monoclinic In2Ga4O9 (space group C2/m) was studied in r2SCAN, averaged at 300 K, where its direction-averaged hole mass equals 4.73 m_e.
Within r2SCAN, averaged at 300 K, trigonal ZnSb2O6 (space group P-31m) is found to have a direction-averaged hole mass of 3.35 m_e.
Within r2SCAN, averaged at 300 K, CaAc2O3Te (space group C2/m) is found to have a direction-averaged hole mass of 0.60 m_e.
orthorhombic Zn3BeS4 (space group Pmm2) was studied in r2SCAN, averaged at 300 K, where its direction-averaged hole mass equals 0.67 m_e.
Within a calculation of effective masses (r2SCAN on HSE06+D3's structure, without spin-orbit coupling), monoclinic InSb2S4Cl (space group C2/m) is found to have a direction-averaged hole mass of 1.08 m_e, an electron density-of-states effective mass of 0.96 m_e, an effective electron mass m_n* in the direction of lowest mass of 0.20 m_e, an effective electron mass m_n* in the direction of largest mass of 1.91 m_e, an energy separation to the next conduction band at the CBM of 0.29 eV and a valence-band DOS effective mass of 1.94 m_e.
Within r2SCAN, averaged at 300 K, monoclinic Zn2P2Se6 (space group C2/m) is found to have a direction-averaged hole mass of 0.62 m_e.
InCrO3 (space group Pnma) was studied in r2SCAN+U, averaged at 300 K, where its direction-averaged hole mass equals 3.50 m_e.
monoclinic NaLaPdO3 (space group C2/m) was studied in a calculation of effective masses (r2SCAN on HSE06's structure, without spin-orbit coupling), where its direction-averaged hole mass equals 3.36 m_e, its electron density-of-states effective mass equals 2.07 m_e, its effective electron mass m_n* in the direction of lowest mass equals 0.18 m_e, its energy separation to the next conduction band at the CBM equals 0.24 eV, its valence-band DOS effective mass equals 9.62 m_e and its lowest hole effective mass in any crystal direction equals 1.19 m_e.
half-Heusler ScPtSb was studied in r2SCAN+rVV10, averaged at 300 K, where its direction-averaged hole mass equals 0.35 m_e.
monoclinic LaCuS2 (space group P21/c) was studied in r2SCAN, averaged at 300 K, where its direction-averaged hole mass equals 0.65 m_e.
trigonal NaAgPdCl6 (space group P312) was studied in r2SCAN, averaged at 300 K, where its direction-averaged hole mass equals 0.994 m_e.
Within r2SCAN, averaged at 300 K, SrGeN2 (space group I-42d) is found to have a direction-averaged hole mass of 1.44 m_e.
rhombohedral Tl4V2O7 (space group R-3m) was studied in r2SCAN+rVV10, averaged at 300 K, where its direction-averaged hole mass equals 0.82 m_e.
monoclinic CrS (space group C2/c) was studied in r2SCAN, averaged at 300 K, where its direction-averaged hole mass equals 1.06 m_e.
Within r2SCAN, averaged at 300 K, tetragonal NaCuSn4Te5 (space group I-4) is found to have a direction-averaged hole mass of 0.18 m_e.
rhombohedral ZnAlSbSe (space group R3m) was studied in a calculation of effective masses (r2SCAN on HSE06's structure, without spin-orbit coupling), where its direction-averaged hole mass equals 0.41 m_e, its electron density-of-states effective mass equals 0.14 m_e, its effective electron mass m_n* in the direction of lowest mass equals 0.13 m_e, its effective electron mass m_n* in the direction of largest mass equals 0.16 m_e, its energy separation to the next conduction band at the CBM equals 2.18 eV and its valence-band DOS effective mass equals 1.01 m_e.